Calculated properties

With a mean-field microkinetic model on optB88-vdW//rev-vdW-DF2 (worse than guessing on published processes), we obtain for thermal (plasma-free) ALD of Ru on Ru(0001), Ru(dmbd)(CO)$_3$ + HCOOH chemistry (doses: 10 Pa for 2 s then 100 Pa for 10 s, with 5 s purges, dmbd: 2,3-dimethylbutadiene) (remark: this model missed its lab check; the model has no sink for the precursor's carbon, so any that stays limits growth; self-limited growth) a net Ru growth per cycle (400 °C) of 3.0 atoms/nm².

Calculations on thermal ALD of RuSi on Ru/Si-terminated CsCl-type RuSi(110) from Ru(acac)3, then SiH3Cl (doses: 10 Pa for 2 s then 100 Pa for 10 s, with 5 s purges, acac: acetylacetonate) with a mean-field microkinetic model on r2SCAN+rVV10//rev-vdW-DF2 (worse than guessing on published processes) (remark: this model missed its lab check; the model has no sink for the precursor's carbon, so any that stays limits growth; saturation is unsure, as dense layers rebuild the surface; no growth of RuSi, with solid SiC favoured; that may be false, as this functional puts deposition too far uphill) yield a net Ru growth per cycle (400 °C) of 0.00 atoms/nm² and a net Si growth per cycle (400 °C) of 0.00 atoms/nm².